First-principles data

Q: What does r2SCAN+rVV10 give for parascandolaite (KMgF$_3$)?
A: The density is 3.23 g/cm³ and the cohesive energy is 4.70 eV/atom.
Experiment gives KMgF3 (Pm-3m) a density of 3.15 g/cm³ (perovskite).